DFT results

Task: estimate the r²SCAN+rVV10 result for a surface Zn atom (bonded to 3 O, and to N of the adsorbate; 1.1 Å below the adsorbate-free surface's top heavy atom) beside reacted ZrCp(NMe2)3 (split into C9H17N2Zr (on O and Zn) and C2H6N (on Ga)) on bare amorphous InGaZnO4 (coverage 0.86 per nm²) (remark: one small patch, and a learned potential made the glass; other products may be lower).
Answer: minimum Zn–O bond length 1.88 Å, max. Zn-O bond distance 2.14 Å and interatomic distance of the Zn-N bond (substrate to adsorbate) 2.13 Å

Task: estimate the PBEsol ΔSCF on r²SCAN+rVV10 geometries result for a Sn atom (in C4H12N2Sn, which has no bond to the surface; bonded to 2 N) of reacted Sn(NMe2)4 (split into C7H21N3Sn (with CH3 from the slab, with no bond to the surface) and C2H6N (on Si)) on CH3-terminated α-cristobalite SiO2(101) (4.9 Si-CH3/nm²) (coverage 0.61 per nm²) (remark: not checked against measurements; other products may be lower).
Answer: core-level Sn 3d5/2 binding-energy shift (relative to Sn bonded to 4 N in gaseous Sn(NMe2)4) -1.34 eV